| formula | case | method | remark | result |
|---|---|---|---|---|
| bond scission in adsorbed SiCl2I2 yielding SiCl2I* + I* on the Si/Ti-terminated (131) plane of the C54 polymorph of TiSi2 (Miller indices for a < b < c) | - | harmonic transition-state theory on r2SCAN+rVV10//rev-vdW-DF2 | the same calculation in rev-vdW-DF2 missed its lab check on barriers; it probably has a faster way to split | log₁₀(k_−1/s⁻¹), reverse step, per site with θ = 1 for each reacting adsorbate, T = 300 °C 0.1; log10 of the reaction probability per gas-surface collision at 300 °C 0.0 |
| reaction Ru(dmpd)2* → Ru(dmpd)* + dmpd* on Ru(10-11) | dmpd: 2,4-dimethylpentadienyl | harmonic transition-state theory on RPBE//rev-vdW-DF2 | the path may rise further; only an estimate, as no saddle converged | log₁₀(k_−1/s⁻¹), reverse step, per site with θ = 1 for each reacting adsorbate, T = 300 °C -23.5; log10 of the reaction probability per gas-surface collision at 300 °C -20.6 |
| CH2NH* → CHNH* + H* on the Si-terminated TaSi2(10-12) surface | - | harmonic transition-state theory on optB88-vdW//rev-vdW-DF2 | the same calculation in rev-vdW-DF2 missed its lab check on barriers | log₁₀(k_−1/s⁻¹), reverse step, per site with θ = 1 for each reacting adsorbate, T = 300 °C 6.6; log10 of the reaction probability per gas-surface collision at 300 °C 0.0 |
| Br-transfer step from adsorbed AlHBr to the Mo(110) surface, AlHBr* → AlH* + Br* | - | harmonic transition-state theory on r2SCAN+rVV10//rev-vdW-DF2 | the same calculation in rev-vdW-DF2 missed its lab check on barriers; no saddle, as the path falls straight to the products | log₁₀(k_−1/s⁻¹), reverse step, per site with θ = 1 for each reacting adsorbate, T = 300 °C 9.1 |
| N–Si bond cleavage in adsorbed SiN, leaving N* and Si*, on tetragonal WSi2(112) with Si termination | - | harmonic transition-state theory on rev-vdW-DF2 | this method missed its lab check on barriers; the saddle has no imaginary mode on a rigid slab | log₁₀(k_−1/s⁻¹), reverse step, per site with θ = 1 for each reacting adsorbate, T = 300 °C 8.5 |
| elementary step *SiI3N(C(CH3)(NCH(CH3)2))(CH(CH3)2) → *iPr-amd + *SiI3 on δ-Ni2Si(100) (Ni-terminated, axes b < a < c) | iPr-amd: N,N'-diisopropylacetamidinate | harmonic transition-state theory on optB88-vdW//rev-vdW-DF2 | the same calculation in rev-vdW-DF2 missed its lab check on barriers; the path may rise further; only an estimate, as no saddle converged; further bonds break past the saddle | log₁₀(k_−1/s⁻¹), reverse step, per site with θ = 1 for each reacting adsorbate, T = 300 °C -5.3; log10 of the reaction probability per gas-surface collision at 300 °C 0.0 |
| bond scission in MoO(HCl)NCl3* to give MoONCl3* and HCl* on a β-Mo2N(001) slab terminated by Mo and N atoms | - | harmonic transition-state theory on RPBE//rev-vdW-DF2 | a lower minimum than the products' lies just after the saddle; only an estimate, as no saddle converged | log₁₀(k_−1/s⁻¹), reverse step, per site with θ = 1 for each reacting adsorbate, T = 300 °C 12.1 |
| AlH3Cl* dissociation to AlH3* + Cl* on the (110) face of the γ phase of TiAl, Al-terminated | - | harmonic transition-state theory on r2SCAN+rVV10//rev-vdW-DF2 | the same calculation in rev-vdW-DF2 missed its lab check on barriers; the saddle has no imaginary mode on a rigid slab; the slab's lower magnetic state isn't used | log₁₀(k_−1/s⁻¹), reverse step, per site with θ = 1 for each reacting adsorbate, T = 300 °C 10.3 |
| SiFI2* → SiI2* + F* on the Si-terminated tetragonal MoSi2(112) surface | - | harmonic transition-state theory on r2SCAN+rVV10//rev-vdW-DF2 | the same calculation in rev-vdW-DF2 missed its lab check on barriers; a pose with a barely broken bond is lower; only an estimate, as no saddle converged | log₁₀(k_−1/s⁻¹), reverse step, per site with θ = 1 for each reacting adsorbate, T = 300 °C 5.2 |
| the reaction SiHI3* → SiI3* + H* on Si-terminated NbSi2(10-12) | - | harmonic transition-state theory on r2SCAN+rVV10//rev-vdW-DF2 | the same calculation in rev-vdW-DF2 missed its lab check on barriers; the path may rise further; only an estimate, as no saddle converged | log₁₀(k_−1/s⁻¹), reverse step, per site with θ = 1 for each reacting adsorbate, T = 300 °C 6.6; log10 of the reaction probability per gas-surface collision at 300 °C 0.0 |
| Al(CH3)2Cl* → Al(CH3)2* + Cl* on the Al-terminated Al3Ti(110) surface | - | harmonic transition-state theory on rev-vdW-DF2 | this method missed its lab check on barriers; only an estimate, as no saddle converged | log₁₀(k_−1/s⁻¹), reverse step, per site with θ = 1 for each reacting adsorbate, T = 300 °C 12.3; log10 of the reaction probability per gas-surface collision at 300 °C 0.0 |
| reaction AlH(hfac)* → AlH* + hfac* on Al-terminated θ-CuAl2(001) | hfac: hexafluoroacetylacetonate | harmonic transition-state theory on RPBE//rev-vdW-DF2 | the surface itself rearranges; the barrier may be too low, as DFT didn't follow the whole path; DFT didn't follow the whole path | log₁₀(k_−1/s⁻¹), reverse step, per site with θ = 1 for each reacting adsorbate, T = 300 °C 4.6 |
| reaction iPr-dad* → CH3CH(CH3)NCHCNCH(CH3)CH3* + H* on Co/Si-terminated CoSi(100) | iPr-dad: 1,4-diisopropyl-1,4-diazabutadiene | harmonic transition-state theory on r2SCAN+rVV10//rev-vdW-DF2 | the same calculation in rev-vdW-DF2 missed its lab check on barriers; the slab's lower magnetic state isn't used | log₁₀(k_−1/s⁻¹), reverse step, per site with θ = 1 for each reacting adsorbate, T = 300 °C 6.5; log10 of the reaction probability per gas-surface collision at 300 °C 0.0 |
| CH3NCH2* → CH3NCH* + H* on the Al-terminated Al3Ta(110) surface | - | harmonic transition-state theory on optB88-vdW//rev-vdW-DF2 | the same calculation in rev-vdW-DF2 missed its lab check on barriers; a lower minimum than the products' lies just after the saddle | log₁₀(k_−1/s⁻¹), reverse step, per site with θ = 1 for each reacting adsorbate, T = 300 °C 8.1 |
| reaction Ir(MeCp)(chd)* → Ir(cyclo[CH2CHCHCHCHCH])(MeCp)* + H* on Ir(211) | chd: 1,3-cyclohexadiene | harmonic transition-state theory on rev-vdW-DF2 | this method missed its lab check on barriers; a pose with a barely broken bond is lower; DFT didn't follow the whole path | log₁₀(k_−1/s⁻¹), reverse step, per site with θ = 1 for each reacting adsorbate, T = 300 °C -7.5 |
| reaction Ru(C6H6)(chd)* → Ru(cyclo[CH2CHCHCHCHCH])(C6H6)* + H* on Ru/Si-terminated CsCl-type RuSi(110) | chd: 1,3-cyclohexadiene | harmonic transition-state theory on RPBE//rev-vdW-DF2 | - | log₁₀(k_−1/s⁻¹), reverse step, per site with θ = 1 for each reacting adsorbate, T = 300 °C 13.1; log10 of the reaction probability per gas-surface collision at 300 °C -17.4 |
| dehydrogenation of H2O2* to OOH* by adsorbed N,N'-dimethylacetamidinate to form the adsorbed amidine on Cu(111) | HMe-amd: N,N'-dimethylacetamidine, Me-amd: N,N'-dimethylacetamidinate | harmonic transition-state theory on r2SCAN+rVV10//rev-vdW-DF2 | the same calculation in rev-vdW-DF2 missed its lab check on barriers | log₁₀(k_−1/s⁻¹), reverse step, per site with θ = 1 for each reacting adsorbate, T = 300 °C 12.0 |
| reaction Co(CH3CH(CH2)CH3)(tmeda)Cl* → Co(tmeda)Cl* + CH3CH(CH2)CH3* on Al/Co-terminated CoAl(110) | tmeda: tetramethylethylenediamine | harmonic transition-state theory on optB88-vdW//rev-vdW-DF2 | the same calculation in rev-vdW-DF2 missed its lab check on barriers; the barrier may be far too high, as the path may not begin at the reactant's lowest pose | log₁₀(k_−1/s⁻¹), reverse step, per site with θ = 1 for each reacting adsorbate, T = 300 °C 1.5 |
| the reaction SiHI2* → SiI2* + H* on Co/Si-terminated CoSi2(110) | - | harmonic transition-state theory on optB88-vdW//rev-vdW-DF2 | the same calculation in rev-vdW-DF2 missed its lab check on barriers; an adsorbate has partly split | log₁₀(k_−1/s⁻¹), reverse step, per site with θ = 1 for each reacting adsorbate, T = 300 °C 10.9 |